{"formula": "t-Hf₀.₅Zr₀.₅O₂ (100) slab in vacuum (P42/nmc, 8 cation layers)", "case": "indexed on a 3.6 × 3.6 × 5.2 Å cell, Hf and Zr in alternate planes, with 1 × (3 O replaced by 2 N) on each face per 37 Å² cell", "xc": "LDA on r2SCAN+rVV10 geometries", "remark": "not checked against measurements", "energy of the uncleaved crystal above the bulk monoclinic phase (space group P21/c) [meV per cation]": 84.5}